Computed values

1. gaseous CdF: PBE0-D3(BJ) permanent electric dipole moment 3.69 D, HOMO level -6.68 eV, calculated HOMO-LUMO energy gap 2.90 eV, E_ZPVE 3.1 kJ mol⁻¹, standard-state entropy at 298 K 242 J/(mol K), harmonic wavenumber of the strongest infrared band 511 cm-1
2. gaseous AlCl2(OMe), name: dichloro(methoxo)aluminium: ωB97M-V without VV10//ωB97X-D3(BJ) net dipole moment 1.71 D
3. gaseous RuH2(CO), name: carbonyldihydridoruthenium: ωB97M-V without VV10//ωB97X-D3(BJ) net dipole moment 3.97 D
4. gaseous Hf(NMe2)4(thf), thf: tetrahydrofuran: PBE0-D3(BJ) permanent electric dipole moment 3.84 D, HOMO level -5.17 eV, calculated HOMO-LUMO energy gap 4.81 eV, E_ZPVE 1165.9 kJ mol⁻¹, standard-state entropy at 298 K 735 J/(mol K), harmonic wavenumber of the strongest infrared band 2943 cm-1
5. an isolated pair of neutral S and I atoms, lowest electronic state found, positive if the I end is positive: scalar-relativistic r2SCAN μ(R = 2 Å) 1.31 D, μ(R = 2.2 Å) 1.24 D
6. an isolated pair of neutral K and W atoms, lowest electronic state found, positive if the W end is positive: scalar-relativistic r2SCAN μ(R = 2.2 Å) -6.08 D, μ(R = 2.4 Å) -6.36 D, μ(R = 2.6 Å) -6.70 D, μ(R = 2.8 Å) -6.93 D
7. gaseous CuCp(CNMe), name: (cyclopentadienyl)(methyl isocyanide)copper: ωB97M-V without VV10//ωB97X-D3(BJ) net dipole moment 6.89 D
8. gaseous iBu, name: isobutyl radical: ωB97M-V without VV10//ωB97X-D3(BJ) net dipole moment 0.35 D
9. vanadium–platinum neutral-atom pair in isolation, for the lowest state found, signed by the polarity of the platinum end: scalar-relativistic r2SCAN μ(R = 0.7 Å) -2.91 D, μ(R = 0.8 Å) -2.59 D, μ(R = 0.9 Å) -2.71 D, μ(R = 1 Å) -2.95 D, μ(R = 1.1 Å) -3.08 D, μ(R = 1.2 Å) -2.28 D
10. gaseous Y(NH2)3, name: triamidoyttrium: ωB97M-V without VV10//ωB97X-D3(BJ) net dipole moment 0.00 D
11. gaseous W(OH)ClF4: ωB97X-D3(BJ) net dipole moment 3.58 D
12. gaseous Ge(dmamp)2, dmamp: 1-dimethylamino-2-methyl-2-propoxo: PBE0-D3(BJ) permanent electric dipole moment 0.88 D, HOMO level -5.43 eV, calculated HOMO-LUMO energy gap 5.22 eV, E_ZPVE 1052.4 kJ mol⁻¹, standard-state entropy at 298 K 616 J/(mol K), harmonic wavenumber of the strongest infrared band 3000 cm-1